Task: estimate the PBEsol ΔSCF on r2SCAN+rVV10 geometries result for a surface Ru atom (bonded to 9 Ru, and to Ni of the adsorbate; level with the adsorbate-free surface's top heavy atom) beside the adsorbed product of the step Ni(CO)4 → Ni(CO)3* + CO* on bare Ru(0001) surface (coverage 0.99 × 10¹⁴ cm⁻²) (remark: its lab check passed, but had no case like this; the product may have lower forms).
Answer: Fermi-referenced Ru 3d5/2 XPS binding energy calibrated to a single measured peak 279.79 eV and Ru 3d5/2 binding energy shift relative to the substrate peak -0.21 eV